Simulation summary

| compound | symmetry | system | functional | result |
|---|---|---|---|---|
| NiNbGe | Pnma | - | DFT-r2SCAN | mean Nb on-site force constant 180 N/m; mean Ni on-site force constant 148 N/m; mean Ge on-site force constant 222 N/m |
| B$_{4}$C (boron carbide) | Cm | - | DFT-r2SCAN | average phonon frequency of the B atoms 740 cm-1; average phonon frequency of the C atoms 792 cm-1 |
| PbSnP$_{2}$O$_{8}$ | P2$_{1}$/c | - | DFT-r2SCAN | low-frequency dielectric constant 13 |
| V$_{3}$SrO$_{7}$ | Pnma | at 600 K | r2SCAN+U | κ$_{L}$,a 1.1 W m-1 K-1; κ$_{lat}$ (b axis) 2.6 W m-1 K-1; lattice thermal conductivity along the c axis 2.0 W m-1 K-1 |